formula  space group  method  energy of mixing from AgSnGe2Te4 and AgSnSi2Te4 in the P2/m structure [meV/atom]
AgSnSiGeTe4  #10  SevenNet-l3i5 (machine-learned potential)  -2.893